Calculated properties

| compound | system | theory | remark | reverse-rate isotope ratio, H over D, at T = 125 °C | reverse-rate isotope ratio, H over D, at T = 400 °C |
|---|---|---|---|---|---|
| threefold-coordinated Ga atom with one dangling bond and three As neighbours, near the interface between Al2O3 and In0.5Ga0.5As(110) | 1.2 Å into the In0.5Ga0.5As from interface 1, the upper (110) face of In0.5Ga0.5As against Al2O3, total charge +1, reaction: Ga-H + H in a bond of the channel → bare Ga + H2 | r²SCAN + harmonic transition-state theory | one path at one site in one model; the bonds that change differ from those named; only H's modes are counted; no tunnelling; not checked against measurements | 3.2 | 2.4 |
| an O vacancy near the interface of SiO2 on Si0.75Ge0.25(001) strained to Si | 5.7 Å into the amorphous SiO2 from interface 1, total charge 0, reaction: Si-Si + HCl → Si-Cl + H-Si | r²SCAN + harmonic transition-state theory | one path at one site in one model; an end point may not be fully relaxed; may include a change elsewhere in the stack; more than one step, with one saddle converged; only H's modes are counted; no tunnelling; not checked against measurements | 2.6 | 1.9 |
| Ge dangling bond backed by two Si and one Ge near the interface of SiO2 on relaxed Si0.5Ge0.5(001) | 0.5 Å into the Si0.5Ge0.5 from interface 2, total charge 0, reaction: Ge• + NH3 → Ge-NH2 + H | r²SCAN + harmonic transition-state theory | one path at one site in one model; the bonds that change differ from those named; the released atom ends up bonded, not free; only H's modes are counted; no tunnelling; not checked against measurements | 2.1 | 1.7 |
| oxygen vacancy near the interface between amorphous Al2O3 and ZnO(11-20) | 5.5 Å into the ZnO from interface 1, total charge +2, reaction: H in the O vacancy + H on a nearby anion → the vacancy + H2 | r²SCAN + harmonic transition-state theory | one path at one site in one model; only H's modes are counted; no tunnelling; not checked against measurements | 2.3 | 2.1 |
| a regular O atom near the interface of GeO2 on Ge(001) | 0.6 Å into the amorphous GeO2 from interface 1, total charge +1, reaction: H in a bond of the channel → H on the interface's O | r²SCAN + harmonic transition-state theory | one path at one site in one model; an end point may not be fully relaxed; more than one step, with one saddle converged; only H's modes are counted; no tunnelling; not checked against measurements | 4.9 | 2.5 |
| silicon dangling bond with two Si neighbors and one O neighbor, near the interface between Si(001) and HfO2 | 0.4 Å into the Si from interface 1, the upper (001) face of Si against HfO2, total charge +1, reaction: Si-H → bare Si + H in a nearby bond | r²SCAN + harmonic transition-state theory | one path at one site in one model; only H's modes are counted; no tunnelling; the same calculation in HSE06 missed its lab check | 1.8 | 1.5 |